Computed values

When tetragonal BaCrNiAs2 (I-4m2) is calculated with GGA-PBEsol, the net moment is 0.38 μB per atom. We ran MACE-MPA-0 (machine-learned potential) on orthorhombic Ta3Ir6Cu2Au (Immm) and found that its energy of formation is -0.40 eV per atom. We ran PET-MAD-S 1.6 (machine-learned potential) on cubic Si3As4 (Fd-3m) and found that its energy of formation is 0.15 eV per atom. When orthorhombic Ag3VS2Se2 (Cmm2) is calculated with r2SCAN+D3(BJ) (remark: doubtful), the mean electronic relative permittivity is 5.910 and the long-wavelength refractive index (mean over directions) is 2.431.